Simulation summary

PBEsol+D3 run on Ca2LaSbO6 [P21/c], (001) surface, 12.3 Å film (remark: doubtful: the cells may differ in a second way, such as a distortion that only some of them made, so their differences needn't come from the stated change) finished: EA = 1.1 eV
r2SCAN run on Ba2ZnO3 [C2/c, No. 15], sulfur dopant on an oxygen site (SO) (site 3 of 4), 1 in 12 finished: ΔE_sub = 1.8 eV